First-principles data

reaction 7/3 Ru(s) + Ru(hfac)2(CO)2(g) → 9 C(s) + 10/3 RuF3(g) + 3 CO2(g) + 2 HF(g), hfac: hexafluoroacetylacetonate by RPBE//rev-vdW-DF2 (remark: this method missed its lab check, putting depositions too far uphill) → electronic reaction energy 3.42 eV, reaction free energy with each gas at 1 bar (200 °C) -3.29 eV, reaction free energy with each gas at 1 bar (300 °C) -4.58 eV, reaction free energy with each gas at 1 bar (400 °C) -5.86 eV
reaction Ni(acac)2(g) + 12 N2O(g) → Ni(s) + 6 CO2(g) + 4 CO(g) + 7 H2(g) + 12 N2(g), acac: acetylacetonate by optB88-vdW//rev-vdW-DF2 (remark: this method missed its lab check, putting depositions too far uphill) → electronic reaction energy -21.99 eV, reaction free energy with each gas at 1 bar (200 °C) -34.90 eV, reaction free energy with each gas at 1 bar (300 °C) -37.13 eV, reaction free energy with each gas at 1 bar (400 °C) -39.40 eV
reaction Sc(Me-amd)3(g) + SiH4(g) → ScSi(s) + 3 C2H4(g) + 6 HCN(g) + 13/2 H2(g), Me-amd: N,N'-dimethylacetamidinate by r²SCAN+rVV10//rev-vdW-DF2 (remark: this method missed its lab check, putting depositions too far uphill) → electronic reaction energy 15.82 eV, reaction free energy with each gas at 1 bar (200 °C) 5.03 eV, reaction free energy with each gas at 1 bar (300 °C) 3.13 eV, reaction free energy with each gas at 1 bar (400 °C) 1.23 eV
reaction TaH3Cp2(g) + 4 SiH3Cl(g) → TaSi2(s) + 2 CpH(g) + 2 SiH2Cl2(g) + 9/2 H2(g) by optB88-vdW//rev-vdW-DF2 (remark: this method missed its lab check, putting depositions too far uphill) → electronic reaction energy -0.41 eV, reaction free energy with each gas at 1 bar (200 °C) -2.47 eV, reaction free energy with each gas at 1 bar (300 °C) -2.89 eV, reaction free energy with each gas at 1 bar (400 °C) -3.30 eV
reaction W(C6H6)2(g) + 15/2 O2(g) → W(s) + C6H6(g) + 6 CO2(g) + 3 H2O(g) by RPBE//rev-vdW-DF2 (remark: this method missed its lab check, putting depositions too far uphill) → electronic reaction energy -33.18 eV, reaction free energy with each gas at 1 bar (200 °C) -33.90 eV, reaction free energy with each gas at 1 bar (300 °C) -34.10 eV, reaction free energy with each gas at 1 bar (400 °C) -34.31 eV
reaction 2 MoOCl4(g) + 3 SiH4(g) → Mo(s) + MoO2Cl2(g) + 3 SiCl2(g) + 6 H2(g) by RPBE//rev-vdW-DF2 (remark: this method missed its lab check, putting depositions too far uphill) → electronic reaction energy 0.37 eV, reaction free energy with each gas at 1 bar (200 °C) -3.17 eV, reaction free energy with each gas at 1 bar (300 °C) -3.84 eV, reaction free energy with each gas at 1 bar (400 °C) -4.52 eV
reaction Co(CO)3(NO)(g) + 2 SiH2Cl2(g) → CoSi2(s) + 3 CO(g) + NO(g) + 4 HCl(g) by RPBE//rev-vdW-DF2 (remark: this method missed its lab check, putting depositions too far uphill) → electronic reaction energy 5.12 eV, reaction free energy with each gas at 1 bar (200 °C) 1.78 eV, reaction free energy with each gas at 1 bar (300 °C) 1.14 eV, reaction free energy with each gas at 1 bar (400 °C) 0.51 eV
reaction Hf(N(CH3)2)4(g) + SiH3CH3(g) → HfSi(s) + 4 CH3NCH2(g) + 3 H2(g) + CH4(g) by RPBE//rev-vdW-DF2 (remark: this method missed its lab check, putting depositions too far uphill) → electronic reaction energy 3.86 eV, reaction free energy with each gas at 1 bar (200 °C) -0.55 eV, reaction free energy with each gas at 1 bar (300 °C) -1.34 eV, reaction free energy with each gas at 1 bar (400 °C) -2.12 eV
reaction Pt(CH3)3Cp(g) + 5 chd(g) → Pt(s) + 5 C6H6(g) + CpH(g) + 3 H2(g) + 3 CH4(g), chd: 1,3-cyclohexadiene by rev-vdW-DF2 (remark: this method missed its lab check, putting depositions too far uphill) → electronic reaction energy -4.29 eV, reaction free energy with each gas at 1 bar (200 °C) -8.34 eV, reaction free energy with each gas at 1 bar (300 °C) -9.03 eV, reaction free energy with each gas at 1 bar (400 °C) -9.72 eV
reaction 1/2 ZrSi2(s) + SiH2I2(g) → 2 Si(s) + 1/2 ZrI4(g) + H2(g) by rev-vdW-DF2 (remark: this method missed its lab check, putting depositions too far uphill) → electronic reaction energy -0.45 eV, reaction free energy with each gas at 1 bar (200 °C) -0.66 eV, reaction free energy with each gas at 1 bar (300 °C) -0.70 eV, reaction free energy with each gas at 1 bar (400 °C) -0.74 eV
reaction 1/2 [Cu(Me-amd)]2(g) + 1/2 CH3CH2OH(g) → Cu(s) + HMe-amd(g) + 1/2 CH3CHO(g), HMe-amd: N,N'-dimethylacetamidine, Me-amd: N,N'-dimethylacetamidinate by RPBE//rev-vdW-DF2 (remark: this method missed its lab check, putting depositions too far uphill) → electronic reaction energy -0.31 eV, reaction free energy with each gas at 1 bar (200 °C) -0.82 eV, reaction free energy with each gas at 1 bar (300 °C) -0.92 eV, reaction free energy with each gas at 1 bar (400 °C) -1.02 eV
reaction Ta(N(CH3)2)5(g) + 6 NH3(g) → TaN(s) + 10 HCN(g) + 19 H2(g) by r²SCAN+rVV10//rev-vdW-DF2 (remark: this method missed its lab check, putting depositions too far uphill) → electronic reaction energy 24.36 eV, reaction free energy with each gas at 1 bar (200 °C) 5.76 eV, reaction free energy with each gas at 1 bar (300 °C) 2.82 eV, reaction free energy with each gas at 1 bar (400 °C) -0.17 eV